Computed values

| Formula | Space group | Case | Theory | Remark | ΔE_f [eV] |
|---|---|---|---|---|---|
| Ba₈Sb₄OH₂ | #139 | neutral barium vacancy (next to 4 H), 30-atom supercell, referenced to the pure elements | optB86b-vdW | doubtful: it includes the strain energy of another functional's geometry | 3.55 |